| Formula | Symmetry | System | Functional | Remark | Mean density of states in a window of roughly ±0.2 eV centred on EF [states/eV per atom] |
|---|---|---|---|---|---|
| LaAu2ZnGa2 | P-3m1 | - | BLYP | - | 0.479 |
| Ni4Zn3Ge | I4/mmm | - | HSE06 hybrid DFT | - | 0.369 |
| ZrTaSi (001) | I4/mmm | 7.3 Å slab | r2SCAN+SOC | doubtful | 0.550 |
| Li2CaGe | Fm-3m | - | WC | - | 0.074 |